[DFT (r2SCAN)] LiLuW₂O₈ (P2/c, monoclinic): effective mass of holes in a direction inclined at 20° to [10−1] = 2.6 m_0, effective hole mass parallel to b = 2.7 m_0, effective mass of holes in a direction inclined at 23° to [101] = 9.9 m_0
[r2SCAN+rVV10] C4H6Ag2F6O7S2 (P-1): hole effective mass at 31° from the normal to the bc plane = 4.6 m_0, effective mass of holes in a direction inclined at 7° to [1−10] = 18 m_0